Computed values

[transition-state theory on optB88-vdW//r²SCAN+rVV10] amorphous SiO2 film surface with an areal OH density of 4.1/nm², reaction O-H* + HfCp2Cl2 → O-Hf(C5H5)Cl2* + CpH (HfCp2Cl2 = dichlorobis(cyclopentadienyl)hafnium) at a full inhibitor layer of bis(dimethylamino)dimethylsilane (bound by SiMe2(NMe2)2 + H* → SiC4H12N* + C2H7N; 2.1 per nm²), less one molecule per cell,, lateral cell area 1.45 nm², under 10 Pa of gas (remark: not checked against measurements; one patch of a glass that a learned potential made; the reference layer relaxed to a lower form; the slab has a lower form; with estimated vibrations): log10 of the net rate per site in s⁻¹ at 150 °C, for this reaction in the absence of competing ones = -5.1, log10 of the net rate per site in s⁻¹ at 250 °C, for this reaction in the absence of competing ones = -4.4, log10 of the net rate per site in s⁻¹ at 350 °C, for this reaction in the absence of competing ones = -3.9
[transition-state theory on optB88-vdW//r²SCAN+rVV10] bare Ru(0001), reaction [C5H6O2]H* + HfCpCl3 → [C5H6O2]Hf(C5H5)Cl2* + HCl (HfCpCl3 = trichloro(cyclopentadienyl)hafnium) at a full inhibitor layer of acetylacetone (enol) (bound by Hacac → C5H7O2* + ½ H2; 2.5 per nm²), 1.57 nm² cell, gas at 10 Pa (remark: not checked against measurements; from a constrained structure, not a true saddle; the products lie above the transition state; with estimated vibrations): log10 of the net rate per site in s⁻¹ at 150 °C, for this reaction in the absence of competing ones = -0.2, log10 of the net rate per site in s⁻¹ at 250 °C, for this reaction in the absence of competing ones = -0.2, log10 of the net rate per site in s⁻¹ at 350 °C, for this reaction in the absence of competing ones = -0.3